Simulation summary

1. Cl-doped Σ7 (321)[-111] symmetric tilt grain boundary in fcc Ir, ground-state solute position, one solute per 0.83 nm² of boundary: r2SCAN meta-GGA nearest Ir neighbour distance from the Cl solute 2.33 Å, Bader partial charge of the Cl impurity atom -0.33 e, Voronoi cell volume of the Cl solute 16.3 Å^3